Simulation summary

[r²SCAN ΔSCF on r²SCAN+rVV10 geometries] bare Ru(0001), C atom (in C7H9Ru; bonded to 3 H and C) of the adsorbed product of the step Ru(EtCp)2 → Ru(EtCp)* + EtCp*, coverage 0.99 per nm² (remark: its lab check passed, but had no case like this; the product may have lower forms): C 1s binding energy (referenced to the Fermi level, calibrated to one measured line) = 284.82 eV
[r²SCAN ΔSCF on r²SCAN+rVV10 geometries] pristine Cu(100), C atom (bonded to 3 H and N; one of 2 alike) of intact adsorbed SiMe3(NMe2), coverage = 0.99/nm2 (remark: its lab check passed, but had no case like this): C 1s binding energy (referenced to the Fermi level, calibrated to one measured line) = 285.75 eV
[r²SCAN ΔSCF on r²SCAN+rVV10 geometries] SiO2 (amorphous, 4.1 surface OH per nm²), C atom (in C3H7O2V; bonded to H, O and 2 C) of the adsorbed product of the step O-H* + O-VO(OiPr)2* → (O)2VO(OiPr)* + iPrOH (earlier: VO(OiPr)3 binds at O-H and loses OiPr as iPrOH), coverage = 0.69/nm2 (remark: its lab check passed, but had no case like this; one small patch, and a learned potential made the glass; the surface is metastable, as it has a lower form; the product may have lower forms): C 1s core ionization energy (relative to the vacuum level of the surface with no adsorbate, calibrated using one experimental peak) = 292.51 eV
[PBEsol ΔSCF on r²SCAN+rVV10 geometries] clean α-Al2O3(0001), C atom (bonded to 3 H and Al, and to Al of the surface) of intact adsorbed AlMeCl2, coverage = 0.73/nm2 (remark: its lab check passed, but had no case like this): C 1s core ionization energy (relative to the vacuum level of the surface with no adsorbate, calibrated using one experimental peak) = 289.64 eV
[r²SCAN ΔSCF on r²SCAN+rVV10 geometries] β-Si3N4(0001) with 6.0 NH2 and 6.0 NH per nm², C atom (in a molecule with no bond to the surface; bonded to 3 H and C; one of 2 alike) of intact adsorbed Ru(EtCp)2, coverage 0.67 per nm² (remark: its lab check passed, but had no case like this): C 1s core ionization energy (relative to the vacuum level of the surface with no adsorbate, calibrated using one experimental peak) = 289.11 eV
[PBEsol ΔSCF on r²SCAN+rVV10 geometries] bare Rh(111), C atom (in C8H13Pt; bonded to H, 2 C and Pt; one of 4 alike) of the adsorbed product of the step Pt(MeCp)Me3 → Pt(MeCp)Me2* + Me*, coverage 1.01 per nm² (remark: its lab check passed, but had no case like this; the product may have lower forms; a charge-transfer final state, so the main line may lie higher): C 1s binding energy (referenced to the Fermi level, calibrated to one measured line) = 284.23 eV
[PBEsol ΔSCF on r²SCAN+rVV10 geometries] dimerized (100) surface of Si0.5Ge0.5 with (2×1) periodicity and one chlorine atom adsorbed on each dimer atom, C atom (in C2H5; bonded to 3 H and C) of reacted ZnEt2 (split into C2H5ClZn (with Cl from the slab, on Cl) and C2H5 (on Ge)), coverage = 0.82/nm2 (remark: its lab check passed, but had no case like this; one random arrangement of the alloy; other products may be lower): C 1s core ionization energy (relative to the vacuum level of the surface with no adsorbate, calibrated using one experimental peak) = 289.72 eV
[HSE06 ΔSCF on r²SCAN+rVV10 geometries] hydroxylated m-HfO2(-111) with terminal and bridging OH coverages of 2.3 and 2.3 nm⁻², C atom (bonded to 3 H and C; one of 8 alike) of intact adsorbed Ti(OiPr)4, coverage = 0.57/nm2 (remark: its lab check passed, but had no case like this): C 1s core ionization energy (relative to the vacuum level of the surface with no adsorbate, calibrated using one experimental peak) = 289.72 eV
[RPBE ΔSCF on r²SCAN+rVV10 geometries] clean (001)-oriented C54 TiSi2 surface, C atom (bonded to 3 H and O) of intact adsorbed SiMe3(OMe), coverage = 0.64/nm2 (remark: its lab check passed, but had no case like this; the thin slab distorts; the surface is metastable, as it has a lower form; at best metastable, as a reacted form is lower; a bond of the surface opens): C 1s binding energy (referenced to the Fermi level, calibrated to one measured line) = 286.96 eV
[PBEsol ΔSCF on r²SCAN+rVV10 geometries] non-crystalline Si2N2O with 1.7 NH2, 3.4 OH and 3.4 NH terminations per nm², C atom (bonded to 3 H and C) of intact adsorbed butanal, coverage = 0.85/nm2 (remark: its lab check passed, but had no case like this; one small patch, and a learned potential made the glass; the surface is metastable, as it has a lower form): C 1s core ionization energy (relative to the vacuum level of the surface with no adsorbate, calibrated using one experimental peak) = 289.89 eV
[PBEsol ΔSCF on r²SCAN+rVV10 geometries] bare TiN (100) substrate, C atom (bonded to 3 H and F) of intact adsorbed CH3F, coverage = 0.86/nm2 (remark: its lab check passed, but had no case like this; the hole is probably overscreened in this small cell): C 1s binding energy (referenced to the Fermi level, calibrated to one measured line) = 287.87 eV
[PBEsol ΔSCF on r²SCAN+rVV10 geometries] hydroxylated monoclinic ZrO2(-111), with 4.5 bridging OH per nm², C atom (bonded to 2 H, C and Si) of intact adsorbed Si(nPr)Cl3, coverage 0.75 per nm² (remark: its lab check passed, but had no case like this; partly dissociated, with a bond stretched by over 18%; at best metastable, as a reacted form is lower; a bond of the surface opens): C 1s core ionization energy (relative to the vacuum level of the surface with no adsorbate, calibrated using one experimental peak) = 288.39 eV
[PBEsol ΔSCF on r²SCAN+rVV10 geometries] pristine Al(111), C atom (bonded to H and 2 C) of intact adsorbed hexafluoroacetylacetone (enol), coverage = 0.91/nm2 (remark: its lab check passed, but had no case like this): C 1s binding energy (referenced to the Fermi level, calibrated to one measured line) = 284.59 eV
[r²SCAN ΔSCF on r²SCAN+rVV10 geometries] distorted form of the adsorbate-free c-TaN(100) surface, C atom (bonded to 3 H and C; one of 2 alike) of intact adsorbed AlMe2(OiPr), coverage = 0.65/nm2 (remark: its lab check passed, but had no case like this; the thin slab distorts; the surface is metastable, as it has a lower form; the slab is probably too thin, so it may be 0.4 eV off; the hole is probably overscreened in this small cell): C 1s binding energy (referenced to the Fermi level, calibrated to one measured line) = 285.95 eV
[HSE06 ΔSCF on r²SCAN+rVV10 geometries] bare wurtzite ZnO(10-10), C atom (in C4H10AlO; bonded to H, O and 2 C) of the adsorbed product of the step AlMe2(OiPr) → AlMe(OiPr)* + Me*, coverage 0.75 per nm² (remark: its lab check passed, but had no case like this; the product may have lower forms): C 1s core ionization energy (relative to the vacuum level of the surface with no adsorbate, calibrated using one experimental peak) = 291.65 eV
[PBEsol ΔSCF on r²SCAN+rVV10 geometries] AlN(10-10) with 1 ML of NH2 on Al and 1 ML of H on N (1 ML = one per top-layer atom of that element), C atom (in C9H17N2Zr; bonded to 3 H and N; one of 4 alike) of the adsorbed product of the step N-H* + ZrCp(NMe2)3 → N-Zr(C5H5)(NMe2)2* + HNMe2, coverage = 1.08/nm2 (remark: its lab check passed, but had no case like this; the product may have lower forms): C 1s core ionization energy (relative to the vacuum level of the surface with no adsorbate, calibrated using one experimental peak) = 289.40 eV
[PBEsol ΔSCF on r²SCAN+rVV10 geometries] pristine Pt(111), C atom (in C6H18N3Ti; bonded to 3 H and N; one of 6 alike) of the adsorbed product of the step Ti(NMe2)4 → Ti(NMe2)3* + NMe2*, coverage = 0.94/nm2 (remark: its lab check passed, but had no case like this; the program warned about the relaxation's electronic state; the product may have lower forms): C 1s binding energy (referenced to the Fermi level, calibrated to one measured line) = 285.16 eV
[r²SCAN ΔSCF on r²SCAN+rVV10 geometries] bare NiSi(010), in the setting Pnma, whose b is the shortest axis, C atom (bonded to 3 H and N; C-N 1.45 Å; one of 8 alike) of intact adsorbed Ta(NMe2)5, coverage 0.44 per nm² (remark: its lab check passed, but had no case like this; the thin slab distorts; the surface is metastable, as it has a lower form; at best metastable, as a reacted form is lower; the hole is probably overscreened in this small cell; a charge-transfer final state, so the main line may lie higher): C 1s binding energy (referenced to the Fermi level, calibrated to one measured line) = 286.88 eV
[r²SCAN ΔSCF on r²SCAN+rVV10 geometries] OH-terminated β-Ga2O3(010) with 5.8 terminal and 5.8 bridging hydroxyls per nm², C atom (in CH3O; bonded to 3 H and O) of the adsorbed product of the step OH* + MeOH → OMe* + H2O, coverage = 0.73/nm2 (remark: its lab check passed, but had no case like this; the product may have lower forms): C 1s core ionization energy (relative to the vacuum level of the surface with no adsorbate, calibrated using one experimental peak) = 290.92 eV
[r²SCAN ΔSCF on r²SCAN+rVV10 geometries] 4H-SiC(0001), with one OH on each top Si atom, C atom (bonded to 3 H and N; one of 8 alike) of intact adsorbed Zr(NMe2)4, coverage 1.02 per nm² (remark: its lab check passed, but had no case like this; an idealized termination; at best metastable, as a reacted form is lower): C 1s core ionization energy (relative to the vacuum level of the surface with no adsorbate, calibrated using one experimental peak) = 290.28 eV, binding energy offset of the carbon 1s photoemission peak from the substrate's own peak = 2.63 eV, initial-state contribution to the C 1s core-level shift relative to the substrate peak = 0.87 eV, C 1s XPS shift due to final-state effects, measured from the substrate's own peak = 1.76 eV
[r²SCAN ΔSCF on r²SCAN+rVV10 geometries] pristine Ir(111), C atom (in C5H7O2; bonded to 3 H and C; one of 2 alike) of the adsorbed product of the step Cu(acac)2 → Cu(acac)* + acac*, coverage = 0.98/nm2 (remark: its lab check passed, but had no case like this; the product may have lower forms): C 1s binding energy (referenced to the Fermi level, calibrated to one measured line) = 284.82 eV
[HSE06 ΔSCF on r²SCAN+rVV10 geometries] bare GaN (10-10) substrate, C atom (in CH3; bonded to 3 H, and to Ga of the surface; one of 2 alike) of reacted GaMe3 (split into CH3Ga (on Ga and N) and 2 × CH3 (on Ga)), coverage = 1.01/nm2 (remark: its lab check passed, but had no case like this; other products may be lower): C 1s core ionization energy (relative to the vacuum level of the surface with no adsorbate, calibrated using one experimental peak) = 288.36 eV
[PBEsol ΔSCF on r²SCAN+rVV10 geometries] hydroxylated anatase TiO2(001), with 4.7 terminal OH per nm², C atom (in C6H16N2Ti; bonded to 2 H, N and C; one of 2 alike) of the adsorbed product of the step O-H* + O-Ti(NEtMe)3* → (O)2Ti(NEtMe)2* + HNEtMe (earlier: Ti(NEtMe)4 binds at O-H and loses NEtMe as HNEtMe), coverage 0.78 per nm² (remark: its lab check passed, but had no case like this; the real surface's full reconstruction is left out; the product may have lower forms): C 1s core ionization energy (relative to the vacuum level of the surface with no adsorbate, calibrated using one experimental peak) = 290.99 eV
[PBEsol ΔSCF on r²SCAN+rVV10 geometries] bare W(110), C atom (bonded to 3 H and C) of intact adsorbed EtI, coverage 0.88 per nm² (remark: its lab check passed, but had no case like this; at best metastable, as a reacted form is lower): C 1s binding energy (referenced to the Fermi level, calibrated to one measured line) = 284.86 eV
[PBEsol ΔSCF on r²SCAN+rVV10 geometries] Si(100)-(2×1), with one OH and one H on each dimer, and every OH on the same side of the row, C atom (in a molecule with no bond to the surface; bonded to 2 H, N and C) of intact adsorbed BuNH2, coverage 0.85 per nm² (remark: the surface is metastable, as it has a lower form): C 1s core ionization energy (relative to the vacuum level of the surface with no adsorbate, calibrated using one experimental peak) = 290.42 eV
[r²SCAN ΔSCF on r²SCAN+rVV10 geometries] pristine Co(0001), C atom (bonded to 3 H and C; one of 3 alike) of intact adsorbed tBuCOOH, coverage = 1.19/nm2 (remark: its lab check passed, but had no case like this; the hole is probably overscreened in this small cell; a charge-transfer final state, so the main line may lie higher): C 1s binding energy (referenced to the Fermi level, calibrated to one measured line) = 285.97 eV
[HSE06 ΔSCF on r²SCAN+rVV10 geometries] Ta2O5 (amorphous, 4.7 surface OH per nm²), C atom (bonded to 3 H and C) of intact adsorbed EtSH, coverage = 0.79/nm2 (remark: its lab check passed, but had no case like this; one small patch, and a learned potential made the glass; the surface is metastable, as it has a lower form): C 1s core ionization energy (relative to the vacuum level of the surface with no adsorbate, calibrated using one experimental peak) = 289.65 eV